Simulation summary

crystal	case	method	remark	transition level above valence band of amorphous La2O3 (0/-1) [eV]	transition level above valence band of amorphous La2O3 (-1/-2) [eV]
V_O with 2 N substituting for 2 adjacent O, near the amorphous La2O3/amorphous SiO2 interface	0.5 angstroms inside the La2O3 (amorphous) from interface 1	TASK	one site in one model; the same calculation in HSE06 missed its lab check	3.30	3.54